DFT results

We ran r²SCAN on BiZn2SbO6 [R3] (calculated at 300 K) and found that its median free path (heat carriers) is 18 nm, its median speed (heat carriers) is 2.3 km/s and its median lifetime (heat carriers) is 6.9 ps.